DFT results

[r²SCAN] Cu4Al3 [R-3]: color coordinate L* = 85, a* coordinate in CIELAB color space = 0.00, CIELAB yellow-blue coordinate b* = -2, C* value in CIELAB color space = 2
[r²SCAN] Pd4Au5 [Immm]: color coordinate L* = 81, a* coordinate in CIELAB color space = 1, CIELAB yellow-blue coordinate b* = 5, C* value in CIELAB color space = 5
[r²SCAN] Nb2IrB2 [Immm]: color coordinate L* = 79, a* coordinate in CIELAB color space = 1, CIELAB yellow-blue coordinate b* = 4, C* value in CIELAB color space = 4
[r²SCAN] Zr4AuGeC2 [P-6m2]: color coordinate L* = 75, a* coordinate in CIELAB color space = -6, CIELAB yellow-blue coordinate b* = 2, C* value in CIELAB color space = 6
[r²SCAN] Ni6Cu2N [Fm-3m]: color coordinate L* = 77, a* coordinate in CIELAB color space = 4, CIELAB yellow-blue coordinate b* = -2, C* value in CIELAB color space = 5
[r²SCAN] Rh5Ga2Si [Pbam]: color coordinate L* = 83, a* coordinate in CIELAB color space = -2, CIELAB yellow-blue coordinate b* = 3, C* value in CIELAB color space = 4
[r²SCAN] NbVW4Mo2 [P-4m2]: color coordinate L* = 80, a* coordinate in CIELAB color space = 1, CIELAB yellow-blue coordinate b* = 0.00, C* value in CIELAB color space = 1
[r²SCAN] Ca2Pd4AlSn3 [P-4m2]: color coordinate L* = 85, a* coordinate in CIELAB color space = -7, CIELAB yellow-blue coordinate b* = 13, C* value in CIELAB color space = 15
[r²SCAN] Mg3Zn5 [Cmmm]: color coordinate L* = 95, a* coordinate in CIELAB color space = 0.00, CIELAB yellow-blue coordinate b* = 0.00, C* value in CIELAB color space = 0.00
[r²SCAN] MgAl5 [P-6m2]: color coordinate L* = 97, a* coordinate in CIELAB color space = 0.00, CIELAB yellow-blue coordinate b* = 0.00, C* value in CIELAB color space = 0.00
[r²SCAN] Ca3Mg2Cu4 [C2/m]: color coordinate L* = 89, a* coordinate in CIELAB color space = -3, CIELAB yellow-blue coordinate b* = 7, C* value in CIELAB color space = 8
[r²SCAN] ScCu6Ga4 [P-6m2]: color coordinate L* = 82, a* coordinate in CIELAB color space = 0.00, CIELAB yellow-blue coordinate b* = 4, C* value in CIELAB color space = 4
[r²SCAN] BaCa2Au4 [Immm]: color coordinate L* = 77, a* coordinate in CIELAB color space = -5, CIELAB yellow-blue coordinate b* = 7, C* value in CIELAB color space = 9
[r²SCAN] AgAuBi [F-43m]: color coordinate L* = 77, a* coordinate in CIELAB color space = -6, CIELAB yellow-blue coordinate b* = -12, C* value in CIELAB color space = 13
[r²SCAN] SrPd5P3 [Cmcm]: color coordinate L* = 77, a* coordinate in CIELAB color space = 0.00, CIELAB yellow-blue coordinate b* = 6, C* value in CIELAB color space = 6
[r²SCAN] La4Mg [R-3m]: color coordinate L* = 88, a* coordinate in CIELAB color space = 0.00, CIELAB yellow-blue coordinate b* = 1, C* value in CIELAB color space = 1
[r²SCAN] YPd4Ga6 [P-6m2]: color coordinate L* = 85, a* coordinate in CIELAB color space = -1, CIELAB yellow-blue coordinate b* = 9, C* value in CIELAB color space = 9
[r2SCAN+rVV10] NbPd3Se4 [P-43m]: color coordinate L* = 57, a* coordinate in CIELAB color space = -5, CIELAB yellow-blue coordinate b* = -10, C* value in CIELAB color space = 11
[r²SCAN] Ba2YCu3O7 [Pmmm]: color coordinate L* = 51, a* coordinate in CIELAB color space = 4, CIELAB yellow-blue coordinate b* = 1, C* value in CIELAB color space = 5
[r2SCAN+rVV10] Sr2LaGaO [P4/mmm]: color coordinate L* = 74, a* coordinate in CIELAB color space = 1, CIELAB yellow-blue coordinate b* = 4, C* value in CIELAB color space = 4
[r²SCAN] Ir4PdGa5 [P4/mmm]: color coordinate L* = 75, a* coordinate in CIELAB color space = 2, CIELAB yellow-blue coordinate b* = 8, C* value in CIELAB color space = 8
[r²SCAN] Ag5Au4Zn2 [P2/m]: color coordinate L* = 89, a* coordinate in CIELAB color space = 1, CIELAB yellow-blue coordinate b* = 9, C* value in CIELAB color space = 9
[r²SCAN] PdZn2 [Cmcm]: color coordinate L* = 85, a* coordinate in CIELAB color space = 2, CIELAB yellow-blue coordinate b* = 19, C* value in CIELAB color space = 19
[r²SCAN] Ca2NiPdSn4 [Amm2]: color coordinate L* = 77, a* coordinate in CIELAB color space = 1, CIELAB yellow-blue coordinate b* = 0.00, C* value in CIELAB color space = 1
[r²SCAN] SrCu4Ga4 [I4/m]: color coordinate L* = 84, a* coordinate in CIELAB color space = -2, CIELAB yellow-blue coordinate b* = 1, C* value in CIELAB color space = 2
[r2SCAN+rVV10] Y2AlSb [Amm2]: color coordinate L* = 68, a* coordinate in CIELAB color space = 1, CIELAB yellow-blue coordinate b* = -5, C* value in CIELAB color space = 5
[r²SCAN] La2RhPd3As4 [P-4m2]: color coordinate L* = 73, a* coordinate in CIELAB color space = -1, CIELAB yellow-blue coordinate b* = 0.00, C* value in CIELAB color space = 1
[r²SCAN] La2Pd4Zn5 [Fmmm]: color coordinate L* = 77, a* coordinate in CIELAB color space = 6, CIELAB yellow-blue coordinate b* = 2, C* value in CIELAB color space = 6
[r²SCAN] CaScAgSn [F-43m]: color coordinate L* = 71, a* coordinate in CIELAB color space = 5, CIELAB yellow-blue coordinate b* = -3, C* value in CIELAB color space = 5
[r²SCAN] Mo5SiB2 [I4/mcm]: color coordinate L* = 79, a* coordinate in CIELAB color space = 4, CIELAB yellow-blue coordinate b* = 7, C* value in CIELAB color space = 8
[r²SCAN] BaRhP [P2_13]: color coordinate L* = 75, a* coordinate in CIELAB color space = 0.00, CIELAB yellow-blue coordinate b* = 2, C* value in CIELAB color space = 2
[r²SCAN] Ti3C2N [Immm]: color coordinate L* = 67, a* coordinate in CIELAB color space = 0.00, CIELAB yellow-blue coordinate b* = -6, C* value in CIELAB color space = 6